Calculated properties

Q: What does ωB97M-V//ωB97X-D3(BJ) give for gaseous Mo(C2H4)(CO)2⁻ (anion of: dicarbonyl(ethylene)molybdenum)?
A: The ground-state spin multiplicity is 2.

Q: What does ωB97M-V//ωB97X-D3(BJ) give for gaseous OsF4 (name: osmium tetrafluoride) (remark: a ground state's spin is unsure)?
A: The ground-state spin multiplicity is 5.

Q: What does ωB97M-V//ωB97X-D3(BJ) give for gaseous TeOBr⁻ (anion of: bromooxotellurium) (remark: a ground state's spin is unsure)?
A: The ground-state spin multiplicity is 1.

Q: What does ωB97M-V//PBE0-D3(BJ) give for gaseous VCl3(hmds) (hmds: bis(trimethylsilyl)amido)?
A: The ground-state spin multiplicity is 2.

Q: What does ωB97M-V//ωB97X-D3(BJ) give for gaseous AuCl2⁺ (cation of: gold dichloride) (remark: a ground state's spin is unsure)?
A: The ground-state spin multiplicity is 3.

Task: estimate the ωB97M-V//PBE0-D3(BJ) result for gaseous Sn(thd)2 (thd: 2,2,6,6-tetramethyl-3,5-heptanedionato).
Answer: ground-state spin multiplicity 1

Q: What does ωB97M-V//PBE0-D3(BJ) give for gaseous MnCp(CO)3?
A: The ground-state spin multiplicity is 1.

Q: What does ωB97M-V//PBE0-D3(BJ) give for gaseous NiCl2(OMe2)?
A: The ground-state spin multiplicity is 3.